Q: What does r2SCAN give for Ti5WMn4 (P4/mmm)?
A: The elastic constant C33 is 270.9 GPa, the elastic constant C44 is 41.36 GPa, the Poisson's ratio (Hill average) is 0.390, the longitudinal speed of sound in a polycrystal is 5.712 km/s, the transverse speed of sound in a polycrystal is 2.427 km/s and the elastic Debye temperature is 342.2 K.

Q: What does r2SCAN give for CuHg2AlS4 (I-4)?
A: The elastic constant C33 is 85.68 GPa, the elastic constant C44 is 33.33 GPa, the Poisson's ratio (Hill average) is 0.349, the longitudinal speed of sound in a polycrystal is 4.178 km/s, the transverse speed of sound in a polycrystal is 2.014 km/s and the elastic Debye temperature is 241.1 K.

Q: What does PBEsol give for Hf2VC3 (P-3m1)?
A: The elastic constant C33 is 508.8 GPa, the elastic constant C44 is 211.5 GPa, the Poisson's ratio (Hill average) is 0.210, the longitudinal speed of sound in a polycrystal is 6.925 km/s, the transverse speed of sound in a polycrystal is 4.196 km/s and the elastic Debye temperature is 618.7 K.

Task: estimate the HSE06+D3(BJ) result for Nb3PtS8 (P-3m1).
Answer: elastic constant C33 57.88 GPa, elastic constant C44 24.13 GPa, highest zone-centre vibration of the computed cell 405.8 cm⁻¹ and Poisson's ratio (Hill average) 0.246